[transition-state theory on rev-vdW-DF2//r²SCAN+rVV10] clean (110) facet of W, reaction HfCp(NMe2)3 → Hf(C5H5)(NMe2)2* + NMe2* (HfCp(NMe2)3 = (cyclopentadienyl)tris(dimethylamido)hafnium) at a full inhibitor layer of HCOOH (bound by HCOOH → CHO2* + ½ H2; 7.4 per nm²), supercell area 1.48 nm², p_gas = 10 Pa (remark: not checked against measurements; from a constrained structure, not a true saddle; the inhibitors move aside, over an unknown barrier; with estimated vibrations): log10[k(250 °C)/s⁻¹] for the adsorbed precursor state reacting = -34.0
[transition-state theory on optB88-vdW//r²SCAN+rVV10] amorphous Si3N4 with 4.3 NH2 and 4.3 NH per nm², reaction [C5H9O2]* + MoCl5 → Cl* + [C5H9O2]MoCl4 at a full inhibitor layer of pivalic acid (bound by tBuCOOH + NH2* → C5H9O2* + NH3; 3.4 per nm²), less one molecule per cell,, 1.16 nm² cell, gas at 10 Pa (remark: not checked against measurements; its edge-sharing tetrahedra may be unusually reactive; one patch of a glass that a learned potential made; the slab has a lower form; with estimated vibrations): log10[k(400 °C)/s⁻¹] for the adsorbed precursor state reacting = -8.3
[transition-state theory on HSE06-D3(BJ)//r²SCAN+rVV10] amorphous Al2O3 with 7.2 OH per nm², reaction O-H* + PH2(tBu) → O-PH2* + isobutane (PH2(tBu) = (tert-butyl)phosphine), 1.11 nm² cell, gas at 10 Pa (remark: r2SCAN+rVV10 missed its lab check on sticking probabilities; one patch of a glass that a learned potential made; other bonds change too; the slab has a lower form; with estimated vibrations): log10[k(250 °C)/s⁻¹] for the adsorbed precursor state reacting = -15.1
[transition-state theory on optB88-vdW//r²SCAN+rVV10] clean (111) facet of Cu, reaction PhCOOH → C7H5O2* + H* (by C-H scission; PhCOOH = benzoic acid), supercell area 0.88 nm², p_gas = 10 Pa (remark: r2SCAN+rVV10 missed its lab check on sticking probabilities; with estimated vibrations): log10[k(250 °C)/s⁻¹] for the adsorbed precursor state reacting = -2.8
[transition-state theory on rev-vdW-DF2//r²SCAN+rVV10] clean (0001) facet of Ru, reaction Ru(C6H6)(chd) → Ru(chd)* + C6H6* (Ru(C6H6)(chd) = (benzene)(1,3-cyclohexadiene)ruthenium) at a full inhibitor layer of acetic acid (bound by AcOH → C2H3O2* + ½ H2; 7.6 per nm²), less one molecule per cell,, supercell area 1.57 nm², p_gas = 10 Pa (remark: not checked against measurements; a structure isn't fully relaxed; a surface atom is drawn up, over an unknown barrier; from a constrained structure, not a true saddle; its electronic state is in doubt; with estimated vibrations): log10[k(250 °C)/s⁻¹] for the adsorbed precursor state reacting = -55.5
[transition-state theory on optB88-vdW//r²SCAN+rVV10] hydroxylated m-ZrO2(-111) with 4.5 × 10¹⁴ bridging OH/cm², reaction Ru(tmm)(CO)3 → Ru(tmm)(CO)2* + CO (Ru(tmm)(CO)3 = tricarbonyl(trimethylenemethane)ruthenium) at a full inhibitor layer of butanethiol (bound by BuSH + OH* → C4H9S* + H2O; 3.0 per nm²), less one molecule per cell,, supercell area 1.33 nm², p_gas = 10 Pa (remark: not checked against measurements; from a constrained structure, not a true saddle; the constraint may raise the top; with estimated vibrations): log10[k(250 °C)/s⁻¹] for the adsorbed precursor state reacting = -6.7
[transition-state theory on rev-vdW-DF2//r²SCAN+rVV10] TiN (100), bare, reaction Mo(cht)(CO)3 → C10H7MoO3* + H* (by C-H scission, on the surface's metal atoms; Mo(cht)(CO)3 = tricarbonyl(cycloheptatriene)molybdenum), supercell area 1.16 nm², p_gas = 10 Pa (remark: this method missed its lab check on sticking probabilities; the adsorbed molecule has a nearly broken bond; with estimated vibrations): log10[k(250 °C)/s⁻¹] for the adsorbed precursor state reacting = -3.4
[transition-state theory on optB88-vdW//r²SCAN+rVV10] a-TiO2 with a surface OH coverage of 4.1 per nm², reaction MoCl5 → MoCl4* + Cl* at a full inhibitor layer of acetic acid (bound by AcOH + OH* → C2H3O2* + H2O; 4.1 per nm²), less one molecule per cell,, supercell area 1.46 nm², p_gas = 10 Pa (remark: not checked against measurements; one patch of a glass that a learned potential made; with estimated vibrations): log10[k(400 °C)/s⁻¹] for the adsorbed precursor state reacting = 7.2
[transition-state theory on rev-vdW-DF2//r²SCAN+rVV10] amorphous MoO3 with 4.1 OH per nm² (a model of molybdenum's native oxide), reaction Hf(NMe2)4 → Hf(NMe2)3* + NMe2* (Hf(NMe2)4 = tetrakis(dimethylamido)hafnium) at a full inhibitor layer of acetic acid (bound by AcOH + OH* → C2H3O2* + H2O; 4.1 per nm²), less one molecule per cell,, 1.46 nm² cell, gas at 10 Pa (remark: not checked against measurements; from a constrained structure, not a true saddle; its electronic state is in doubt; one patch of a glass that a learned potential made; the reference layer relaxed to a lower form; with estimated vibrations): log10[k(250 °C)/s⁻¹] for the adsorbed precursor state reacting = 9.0
[transition-state theory on optB88-vdW//r²SCAN+rVV10] Si-H-terminated α-cristobalite SiO2(101) (4.9 groups/nm²), reaction HfCl4 → HfCl3* + Cl* (opening one of the surface's Si-O bonds), supercell area 1.63 nm², p_gas = 10 Pa (remark: r2SCAN+rVV10 missed its lab check on sticking probabilities; with estimated vibrations): log10[k(250 °C)/s⁻¹] for the adsorbed precursor state reacting = -3.1
[transition-state theory on optB88-vdW//r²SCAN+rVV10] pristine C54-TiSi2(001), reaction [C4H12NSi]* + Hf(NMe2)4 → NMe2* + [C4H12NSi]Hf(NMe2)3* (Hf(NMe2)4 = tetrakis(dimethylamido)hafnium) at a full inhibitor layer of bis(dimethylamino)dimethylsilane (bound by SiMe2(NMe2)2 → SiC4H12N* + C2H6N*; 1.3 per nm²), supercell area 1.57 nm², p_gas = 10 Pa (remark: not checked against measurements; from a constrained structure, not a true saddle; other bonds change too; the slab has a lower form; with estimated vibrations): log10[k(250 °C)/s⁻¹] for the adsorbed precursor state reacting = -26.9
[transition-state theory on ωB97M-V//r²SCAN+rVV10] H/Si0.5Ge0.5(100)-(2×1) (two H per dimer, one on each atom), reaction Si-H* + SiMe3(NMe2) → Si-SiMe3* + HNMe2 (SiMe3(NMe2) = (dimethylamino)trimethylsilane), supercell area 1.22 nm², p_gas = 10 Pa (remark: r2SCAN+rVV10 missed its lab check on sticking probabilities; one random arrangement of the alloy; with estimated vibrations): log10[k(250 °C)/s⁻¹] for the adsorbed precursor state reacting = -2.7
[transition-state theory on HSE06-D3(BJ)//r²SCAN+rVV10] Cu2O(100) with 5.6 bridging OH per nm² (a model of copper's native oxide), reaction O-H* + Hf(NMe2)4 → O-Hf(NMe2)3* + HNMe2 (Hf(NMe2)4 = tetrakis(dimethylamido)hafnium) at a full inhibitor layer of aniline (bound by aniline + OH* → C6H6N* + H2O; 4.2 per nm²), 1.43 nm² cell, gas at 10 Pa (remark: not checked against measurements; from a constrained structure, not a true saddle; with estimated vibrations): log10[k(250 °C)/s⁻¹] for the adsorbed precursor state reacting = -36.1
[transition-state theory on ωB97M-V//r²SCAN+rVV10] amorphous HfO2 with 6.7 OH per nm², reaction [C4H10N]* + HfCl4 → Cl* + [C4H10N]HfCl3 at a full inhibitor layer of butylamine (bound by BuNH2 + OH* → C4H10N* + H2O; 4.2 per nm²), 1.19 nm² cell, gas at 10 Pa (remark: not checked against measurements; one patch of a glass that a learned potential made; with estimated vibrations): log10[k(250 °C)/s⁻¹] for the adsorbed precursor state reacting = 4.8
[transition-state theory on optB88-vdW//r²SCAN+rVV10] a-InGaZnO4 with a surface OH coverage of 6.9 per nm², reaction O-H* + Ru(tmm)(CO)3 → O-Ru(CO)3(tmm·H)* (Ru(tmm)(CO)3 = tricarbonyl(trimethylenemethane)ruthenium) at a full inhibitor layer of (dimethylamino)trimethylsilane (bound by SiMe3(NMe2) + H* → SiC3H9* + C2H7N; 3.4 per nm²), less one molecule per cell,, supercell area 1.16 nm², p_gas = 10 Pa (remark: not checked against measurements; from a constrained structure, not a true saddle; one patch of a glass that a learned potential made; the slab has a lower form; the true top may be higher; with estimated vibrations): log10[k(250 °C)/s⁻¹] for the adsorbed precursor state reacting = -5.6
[transition-state theory on HSE06-D3(BJ)//r²SCAN+rVV10] amorphous WO3 with 4.1 OH per nm² (a model of tungsten's native oxide), reaction Ru(C6H6)(chd) → C12H13Ru* + H* (by C-H scission; Ru(C6H6)(chd) = (benzene)(1,3-cyclohexadiene)ruthenium), 1.46 nm² cell, gas at 10 Pa (remark: r2SCAN+rVV10 missed its lab check on sticking probabilities; a lower path may exist; one patch of a glass that a learned potential made; with estimated vibrations): log10[k(250 °C)/s⁻¹] for the adsorbed precursor state reacting = -0.6
[transition-state theory on rev-vdW-DF2//r²SCAN+rVV10] clean (110) facet of Mo, reaction [C6H5N]H* + MoCp2H2 → [C6H5N]MoH(C5H5)2* + H2 (MoCp2H2 = bis(cyclopentadienyl)dihydridomolybdenum) at a full inhibitor layer of aniline (bound by aniline → C6H6N* + ½ H2; 2.6 per nm²), supercell area 1.54 nm², p_gas = 10 Pa (remark: not checked against measurements; from a constrained structure, not a true saddle; with estimated vibrations): log10[k(250 °C)/s⁻¹] for the adsorbed precursor state reacting = -18.4
[transition-state theory on rev-vdW-DF2//r²SCAN+rVV10] disordered RuO2 layer on Ru(0001), with 3.8 OH per nm² (a model of ruthenium's native oxide), reaction O-H* + Ru(tmm)(CO)3 → O-Ru(CO)3(tmm·H)* (Ru(tmm)(CO)3 = tricarbonyl(trimethylenemethane)ruthenium) at a full inhibitor layer of (dimethylamino)trimethylsilane (bound by SiMe3(NMe2) + H* → SiC3H9* + C2H7N; 2.5 per nm²), less one molecule per cell,, 1.57 nm² cell, gas at 10 Pa (remark: not checked against measurements; its electronic state is in doubt; one patch of a glass that a learned potential made; other bonds change too; with estimated vibrations): log10[k(250 °C)/s⁻¹] for the adsorbed precursor state reacting = 2.2
[transition-state theory on optB88-vdW//r²SCAN+rVV10] clean (110) facet of Ta, reaction aniline → NHPh* + H* (by N-H scission), supercell area 1.23 nm², p_gas = 10 Pa (remark: r2SCAN+rVV10 missed its lab check on sticking probabilities; with estimated vibrations): log10[k(250 °C)/s⁻¹] for the adsorbed precursor state reacting = 7.3